Simulation summary

ordered Zr0.25Ti0.75Si0.875Ge0.125 [Cm], neutral V_Si center (site 4 of 5), 32-atom supercell, referenced to the pure elements by r2SCAN -> formation energy E_f 2.83 eV
O4 Rb2 Te1 [I4/mmm], neutral V_O center (next to 1 Te), 35-atom supercell, referenced to the pure elements by SevenNet-l3i5 (machine-learned potential) -> formation energy E_f 0.71 eV
S2 Se3 Te1 Zn6 [P-4m2], neutral V_S center, 24-atom supercell, referenced to the pure elements by r2SCAN -> formation energy E_f 3.74 eV
Mg3CdZn4O8 [P3m1], neutral Zn vacancy (site 1 of 4), 48-atom cell, from the pure elements by LDA (remark: doubtful: it includes the strain energy of another functional's geometry) -> formation energy E_f 5.79 eV
As1 In6 P2 Sb3 [Pmm2], neutral V_In center (site 1 of 6), 24-atom supercell, referenced to the pure elements by r2SCAN+SOC (remark: doubtful: it includes the strain energy of another functional's geometry) -> formation energy E_f 4.30 eV
Cd5ZnS3Se3 [R3], neutral Se vacancy (site 1 of 3), 24-atom cell, from the pure elements by r2SCAN -> formation energy E_f 2.92 eV
Mg2BeCd3Te6 [P3m1], neutral Te-on-Be antisite, 48-atom cell, from the pure elements by HSE06 -> formation energy E_f 1.53 eV
Pt1 Si1 Ti1 [P63mc], neutral V_Si center, 36-atom supercell, referenced to the pure elements by mBEEF (remark: doubtful: it includes the strain energy of another functional's geometry) -> formation energy E_f 3.00 eV
Cu2 Ga1 Hf2 [P4/mbm], neutral V_Cu center, 30-atom supercell, referenced to the pure elements by vdW-DF-cx (remark: doubtful: it includes the strain energy of another functional's geometry) -> formation energy E_f 1.29 eV
Ge8 Ni3 Pd2 Ru3 [Pm], neutral Ge_Ni center (site 2 of 3), 32-atom supercell, referenced to the pure elements by r2SCAN -> formation energy E_f 2.57 eV
B2 Np1 [P6/mmm], neutral V_Np center, 24-atom supercell, B-rich conditions by r2SCAN (remark: doubtful) -> formation energy E_f 2.41 eV
Se3 Y1 Zr1 [P-1], neutral V_Zr center, 30-atom supercell, referenced to the pure elements by PBEsol -> formation energy E_f 2.09 eV
Ag2 Sc1 Zn1 [P4mm], neutral Sc_Zn center, 32-atom supercell, referenced to the pure elements by r2SCAN -> formation energy E_f 0.34 eV
Nb1 Ni1 Si1 [Imma], neutral V_Ni center, 36-atom supercell, referenced to the pure elements by BEEF-vdW (remark: doubtful: it includes the strain energy of another functional's geometry) -> formation energy E_f 2.03 eV
Ba1 Cs2 Sn2 Te4 [C2/m], neutral Sn_Te center (7-fold site), 27-atom supercell, referenced to the pure elements by HSE06 -> formation energy E_f 2.90 eV
RbGeBr2I [P21/m], neutral I-on-Ge antisite, 30-atom cell, from the pure elements by PBEsol -> formation energy E_f 1.46 eV
Ga5AlP3Sb3 [Pmm2], neutral P-on-Ga antisite (site 1 of 5), 24-atom cell, from the pure elements by MACE-MPA-0 (machine-learned potential) -> formation energy E_f 1.16 eV
Bi1 Mo6 Se8 [R-3], neutral V_Se center (3-fold site), 30-atom supercell, referenced to the pure elements by r2SCAN -> formation energy E_f 2.80 eV
Ge2 Mn6 P1 [P-62m], neutral Mn_Ge center, 27-atom supercell, referenced to the pure elements by r2SCAN -> formation energy E_f 2.41 eV
ZrNbGa [P4/nmm], neutral Ga-on-Zr antisite, 24-atom cell, from the pure elements by vdW-DF3-opt2 (remark: doubtful: it includes the strain energy of another functional's geometry) -> formation energy E_f 1.91 eV
Ge1 Ni1 Sr2 [R3m], neutral Ni_Ge center, 28-atom supercell, referenced to the pure elements by HSE06 (remark: doubtful: it includes the strain energy of another functional's geometry) -> formation energy E_f 1.68 eV
ordered Ta0.5Nb0.5Ru2Co [P4/mmm], neutral Nb_Ta center, 32-atom supercell, referenced to the pure elements by MACE-MPA-0 (machine-learned potential) -> formation energy E_f 0.34 eV
Ba2 Mn1 O6 U1 [Fm-3m], neutral U_Mn center, 40-atom supercell, referenced to the pure elements by HSE06 (remark: doubtful: it includes the strain energy of another functional's geometry) -> formation energy E_f -6.14 eV
ordered Sn0.5Ge0.5In2Se4 [R3m], neutral V_In center (4-fold site), 28-atom supercell, referenced to the pure elements by HSE06 (remark: doubtful: it includes the strain energy of another functional's geometry) -> formation energy E_f 0.19 eV